Computed values

## OH- and NH-covered beta-phase Si₃N₄(0001) (6.0 and 6.0 per nm², respectively), N atom (in C16H40N4Ta, which has no bond to the surface; bonded to C and Ta) of reacted Ta(NtBu)(NEt2)3 (turned into C16H40N4Ta (with H from the slab, with no bond to the surface)), adsorbed at an areal density of 0.67/nm²
r²SCAN ΔSCF on r²SCAN+rVV10 geometries results
remark: its lab check passed, but had no case like this; the surface is metastable, as it has a lower form; other products may be lower
N 1s BE (vs. E_vac of the adsorbate-free surface, one-point calibration to experiment): 402.84 eV
N 1s CLS relative to the substrate component: 0.01 eV
initial-state contribution to the N 1s core-level shift relative to the substrate peak: 0.22 eV
final-state component of the N 1s CLS (referenced to the substrate line): -0.21 eV

## Si0.5Ge0.5(100)-(2×1), with one Cl on each dimer atom, N atom (bonded to 2 C and Hf, and to Si of the surface) of intact adsorbed Hf(NMe2)4, coverage 0.82 per nm²
PBEsol ΔSCF on r²SCAN+rVV10 geometries results
remark: its lab check passed, but had no case like this; one random arrangement of the alloy; at best metastable, as a reacted form is lower
N 1s BE (vs. E_vac of the adsorbate-free surface, one-point calibration to experiment): 404.70 eV

## bare Cu(111) surface, N atom (bonded to C and W, and to Cu of the surface) of intact adsorbed W(NtBu)2(NMe2)2, adsorbed at an areal density of 0.67/nm²
RPBE ΔSCF on r²SCAN+rVV10 geometries results
remark: its lab check passed, but had no case like this
N 1s core-level binding energy relative to E_F (calibrated against one experimental peak): 397.59 eV

## hydroxyl-covered monoclinic ZrO₂(-111) with a bridging OH density of 4.5 × 10¹⁴ cm⁻², N atom (bonded to H, C and N; donating an H bond to O) of intact adsorbed 1,2,4-triazole, adsorbed at an areal density of 0.75/nm²
HSE06 ΔSCF on r²SCAN+rVV10 geometries results
remark: its lab check passed, but had no case like this
N 1s BE (vs. E_vac of the adsorbate-free surface, one-point calibration to experiment): 406.29 eV